At the r2SCAN+rVV10 level, Nb3S2 (space group Pnma) shows a spin polarization P of the electric current (P < 0 for minority spin) of 0.00 %, an rms Fermi velocity of 2.97 10⁵ m/s, a lowest intraband plasma frequency over all polarization directions of 1.39 eV, a resistivity–mean free path product of 26.9 10⁻¹⁶ Ω m², a resistivity–mean free path product along the most favorable axis of 13.3 10⁻¹⁶ Ω m² and a ρλ figure of merit along the least favorable axis of 74.8 10⁻¹⁶ Ω m². According to r²SCAN, Sc3Zr2In3 (space group P6_3/mcm) has a ΔHf of -0.4 eV atom⁻¹. According to rev-vdW-DF2, Rb2AlF5 (space group P4/mmm) has a magnetic moment of 0.0 μB per atom. At the Boltzmann equation in r2SCAN level, Y4Zr3O12 (space group P-1) shows an off-diagonal share of the lattice thermal conductivity at 300 K from r2SCAN Boltzmann transport of 9.13 %, a κL,max/κL,min at 300 K (r2SCAN, BTE) of 1.37, a κ_lat along the lowest-conductivity axis (T = 300 K, BTE, r²SCAN) of 5.38 W/(m K), a mean relative phonon linewidth at 300 K (BTE, r2SCAN) of 2.10 % and an average lattice thermal conductivity at 300 K from the Boltzmann transport equation with r2SCAN of 6.37 W/(m K).